According to HSE06 hybrid DFT, cubic double perovskite MnO6Sr2W in Fm-3m, #225 has a calculated density of 6.511 g cm⁻³, an average nearest-neighbor distance of 2.114 Å, a lattice constant a of 8.043 Å and a Sr–neighbour distance averaged over the 12 closest atoms of 2.846 Å. As measured, it has a density of 6.59 g/cm³ (cubic, (NH4)3FeF6 type, calculated from lattice constant) and a = 8.01 Å (cubic, (NH4)3FeF6 type).